Calculated properties

- vapor-phase ligand metathesis of ScBr3 with SiH2I2 giving ScBr2I and SiH2BrI: CCSD(T)//ωB97X-D3(BJ) (remark: not checked against measurements) enthalpy of reaction at 298 K 2.6 kJ mol⁻¹
- homogeneous gas reaction in which Ir(CH2CHCH2)(CO)3 oxidatively adds SiH4 to afford IrH(CH2CHCH2)(SiH3)(CO)3: PBE0-D3(BJ)//ωB97X-D3(BJ) (remark: the same calculation in ωB97M-V missed its lab check on transition metals' reaction enthalpies) enthalpy of reaction at 298 K -38.5 kJ mol⁻¹
- gas-phase oxidative addition MoHCp(CO)2 + Si2H6 → MoH(SiH3)2Cp(CO)2: PW6B95-D3(BJ)//ωB97X-D3(BJ) (remark: the same calculation in ωB97M-V missed its lab check on transition metals' reaction enthalpies) enthalpy of reaction at 298 K -165.7 kJ mol⁻¹
- gas-phase protolysis Hf(N(CH3)2)4 + (CH3)3CNH2 → Hf((CH3)3CNH)(N(CH3)2)3 + HN(CH3)2: r2SCAN-D4//ωB97X-D3(BJ) (remark: the same calculation in ωB97M-V missed its lab check on transition metals' reaction enthalpies) enthalpy of reaction at 298 K -0.8 kJ mol⁻¹
- protonolysis reaction RhF6(g) + CH3SH(g) → Rh(CH3S)F5(g) + HF(g): PBE0-D3(BJ)//ωB97X-D3(BJ) (remark: the same calculation in ωB97M-V missed its lab check on transition metals' reaction enthalpies; spin-contaminated; a ground state's spin is unsure; a species has a lower, rearranged form) enthalpy of reaction at 298 K -215.6 kJ mol⁻¹
- gas-phase reaction Hf(CH3O)(MeCp)2(CH3) + SiH3OSiOSiH3 → Hf(Si(CH3)(OSiH3)2)(CH3O)(MeCp)2, second reactant: a molecular model of a twofold Si, which is a silylene; surface modeled: silica: PBE0-D3(BJ)//ωB97X-D3(BJ) (remark: not checked against measurements) enthalpy of reaction at 298 K -200.4 kJ mol⁻¹
- gas-phase oxidative addition Ir(MeCp) + SiHCl3 → IrH(SiCl3)(MeCp): r2SCAN-D4//ωB97X-D3(BJ) (remark: the same calculation in ωB97M-V missed its lab check on transition metals' reaction enthalpies; strong spin-orbit coupling is left out; an atom bridges the metal and another atom in the product) enthalpy of reaction at 298 K -363.5 kJ mol⁻¹
- protolytic cleavage of a ligand from GaF3 by (CH3)3CNH2 yielding Ga((CH3)3CNH)F2 and HF in the gas phase: PW6B95-D3(BJ)//ωB97X-D3(BJ) enthalpy of reaction at 298 K 18.4 kJ mol⁻¹
- the gas-phase ligand exchange TiF4 + Ga(CH3)3 → Ti(CH3)F3 + Ga(CH3)2F: PBE0-D3(BJ)//ωB97X-D3(BJ) (remark: not checked against measurements) enthalpy of reaction at 298 K 57.7 kJ mol⁻¹
- protonolysis reaction SiCl2(OCH3)2(g) + CH3OH(g) → SiCl(OCH3)3(g) + HCl(g): PBE0-D3(BJ)//ωB97X-D3(BJ) enthalpy of reaction at 298 K -16.5 kJ mol⁻¹
- the gas-phase reaction Mo(MeCp)(CO)2(NO) + SiH(OSiH3)3 → MoH(CO)2(NO) + Si(OSiH3)3(cyclo[C(CH3)CHCHCHCH]), second reactant: a molecular model of a hydride; surface modeled: silica: ωB97M-V//ωB97X-D3(BJ) (remark: not checked against measurements) enthalpy of reaction at 298 K 290.3 kJ mol⁻¹, Gibbs free energy change for the reaction at 100 °C and 1 bar 282.6 kJ mol⁻¹, Gibbs free energy change for the reaction at 200 °C and 1 bar 280.0 kJ mol⁻¹, Gibbs free energy change for the reaction at 300 °C and 1 bar 277.1 kJ mol⁻¹, Gibbs free energy change for the reaction at 400 °C and 1 bar 274.1 kJ mol⁻¹
- gas-phase protolysis NbH3Cp2 + N2H4 → NbH2(NH2NH)Cp2 + H2: PW6B95-D3(BJ)//ωB97X-D3(BJ) (remark: the same calculation in ωB97M-V missed its lab check on transition metals' reaction enthalpies) enthalpy of reaction at 298 K 28.7 kJ mol⁻¹